Simulation summary

compound  space group  system  method  remark  result
W2MoCrC4  #25  biaxial ε_∥ = -1.5%, (001) plane  DFT-PBE  -  near-Fermi-level density of states (DOS, window half-width ≈ 0.2 eV) 0.211 states/eV per atom
In2Al5  #12  +1% (100) biaxial strain, out-of-plane dimension fixed  DFT-PBEsol  -  near-Fermi-level density of states (DOS, window half-width ≈ 0.2 eV) 0.391 states/eV per atom
Zr2PtNi  Amm2  +0.75% biaxial strain in the (001) plane  DFT-PBEsol  -  near-Fermi-level density of states (DOS, window half-width ≈ 0.2 eV) 0.645 states/eV per atom; average band velocity magnitude at E_F 3.380 10⁵ m/s; E_strained − E_unstrained 1.537 meV/atom; avg. in-plane stress (+ = tension) 1.786 GPa
rocksalt ZrN  -  at a pressure of 4 GPa  TPSS  -  near-Fermi-level density of states (DOS, window half-width ≈ 0.2 eV) 0.330 states/eV per atom; average band velocity magnitude at E_F 10.27 10⁵ m/s
AuLi4  #166  -  SCAN  -  near-Fermi-level density of states (DOS, window half-width ≈ 0.2 eV) 0.367 states/eV per atom
SnSi3C2Ge2  #156  -  GFN1-xTB (tight binding)  -  near-Fermi-level density of states (DOS, window half-width ≈ 0.2 eV) 0.222 states/eV per atom
AgCuAl2  #25  uniaxial [001] strain of +4.5%, laterally clamped  PBE+D4  -  near-Fermi-level density of states (DOS, window half-width ≈ 0.2 eV) 0.268 states/eV per atom; average band velocity magnitude at E_F 8.280 10⁵ m/s; E_strained − E_unstrained 12.14 meV/atom; σ_uniaxial (tensile > 0) 5.363 GPa
Ti2CSi  #26  -  optB88-vdW  doubtful  near-Fermi-level density of states (DOS, window half-width ≈ 0.2 eV) 0.266 states/eV per atom
CoSb2  Pnnm  +1% uniaxial strain along [010]  DFT-PBEsol  -  near-Fermi-level density of states (DOS, window half-width ≈ 0.2 eV) 0.311 states/eV per atom; E_strained − E_unstrained 1.407 meV/atom; σ_uniaxial (tensile > 0) 2.330 GPa
Ni4SiGe3  #6  biaxial ε_∥ = -0.8%, (100) plane  DFT-PBEsol  -  near-Fermi-level density of states (DOS, window half-width ≈ 0.2 eV) 0.288 states/eV per atom; E_strained − E_unstrained 0.918 meV/atom; avg. in-plane stress (+ = tension) -1.137 GPa
Pt3Al  #221  -  DFT-PBEsol  -  near-Fermi-level density of states (DOS, window half-width ≈ 0.2 eV) 0.655 states/eV per atom; average band velocity magnitude at E_F 3.862 10⁵ m/s
SnTiTe4  #164  -  DFT-PBE  -  near-Fermi-level density of states (DOS, window half-width ≈ 0.2 eV) 0.488 states/eV per atom